DFT results

| crystal | method | remark | activation energy relative to the separately adsorbed reactants [eV] |
|---|---|---|---|
| surface step CH3NCH* + O* → CH3NC* + OH* on the (111) face of molybdenum | rev-vdW-DF2 | this method missed its lab check | 0.77 |
| the reaction cyclo[C(C(C)(CH2))CHCHCCHCH]* + O* → cyclo[C(C(C)(CH))CHCHCCHCH]* + OH* on Ru(10-11) | r²SCAN+rVV10//rev-vdW-DF2 | the same calculation in rev-vdW-DF2 missed its lab check | 1.76 |
| cyclo[CCHCH(O)CHCHCH]* + O* → cyclo[CCCH(O)CHCHCH]* + OH* on Rh(211) | RPBE//rev-vdW-DF2 | - | 1.16 |
| surface step CH3NC(CH3)NCH2* + O* → CH3NC(CH3)NCH* + OH* on the (111) face of iridium | optB88-vdW//rev-vdW-DF2 | the same calculation in rev-vdW-DF2 missed its lab check | 1.39 |